Calculated properties

| Compound | Functional | Remark | Result |
|---|---|---|---|
| amorphous Ti42Nb32Bi26 oxide | r2SCAN+rVV10 | a learned potential made the glass | density 5.617 g cm⁻³; modulus of elasticity 90.0 GPa; average number of nearest neighbors per cation 5.85; average bond length d_avg 2.069 Å; E_form -2.73 eV/atom |
| a-Si–O–N (38.7 at.% Si, 29.4 at.% O and 31.9 at.% N) | r2SCAN+rVV10 | a learned potential made the glass | density 2.748 g cm⁻³; modulus of elasticity 165 GPa; average number of nearest neighbors per cation 3.99; average bond length d_avg 1.694 Å; E_form -1.86 eV/atom |
| NiCoFeB metallic glass (atomic ratio Ni:Co:Fe:B = 48:29:11:12) | r2SCAN meta-GGA | a learned potential made the glass | density 8.469 g cm⁻³; average coordination number Z 12.1; average bond length d_avg 2.436 Å; E_form 0.0281 eV/atom |
| TiCa metallic glass (atomic ratio Ti:Ca = 64:36) | r2SCAN meta-GGA | a learned potential made the glass | density 2.873 g cm⁻³; average coordination number Z 11.9; average bond length d_avg 3.261 Å; E_form 0.268 eV/atom |